DFT results

| compound | space group | case | functional | theoretical band gap [eV] |
|---|---|---|---|---|
| Rh3Al | #127 | on the lattice of Pd3Al | HSE06 | 0.0 |
| Ir5Pt | P4/mmm | - | r2SCAN | 0.0 |